First-principles data

At the DFT-PBE level, RuRhCo in Imm2 shows a calculated energy gap of 0.0 eV.